DFT results

Ni3Hf2S2 in R-3m, no. 166; r²SCAN; bulk modulus B0 147 GPa
LuAsO4 in I41/amd; PET-OMAD-S (machine-learned potential); bulk modulus B0 118 GPa
TiNi2Ga in Fm-3m, no. 225, at the lattice parameters of TiNi2Sn; LDA; bulk modulus B0 119 GPa
Li5Zr2 in R-3m; PET-OMat-S (machine-learned potential); bulk modulus B0 27 GPa
InB2N2P in I-4m2, no. 119; GGA-PBEsol; bulk modulus B0 189 GPa
ordered In0.5Ga0.5N in P3m1, no. 156; GGA-PBEsol; bulk modulus B0 156 GPa
A15 Mo3Si in Pm-3n, no. 223; GGA-PBEsol; bulk modulus B0 270 GPa
rocksalt ZrN; PET-OMAD-S (machine-learned potential); bulk modulus B0 240 GPa; vs measured: bulk modulus 249 GPa (cubic rocksalt)
rocksalt KF; LDA; bulk modulus B0 44 GPa; vs measured: bulk modulus 30.5 GPa (rocksalt, 293 K)
InP, -1.5% equibiaxial strain in (111); GGA-PBEsol; bulk modulus B0 74 GPa; vs measured: unstrained InP (zincblende, F-43m): bulk modulus 71.1 GPa (300 K, derived from measured elastic constants, ultrasonic wave velocity)
PtAlCu2 in I-4m2, no. 119; MACE-MPA-0 (machine-learned potential); bulk modulus B0 158 GPa
BaAgTeF in P4/nmm, no. 129; PET-OMAD-S (machine-learned potential); bulk modulus B0 45 GPa